Calculated properties

Compound, Symmetry, Theory, Formation energy [eV per atom]
Rb2LiGaF6, R-3m, r2SCAN meta-GGA, -3.10
CaIn2O4, Fd-3m, HSE06 hybrid DFT, -2.04
Li7Mn2O6F3, C2/m, r2SCAN+U, -2.52
orthorhombic NaBa₂H₂I₃, Imm2, r2SCAN meta-GGA, -1.37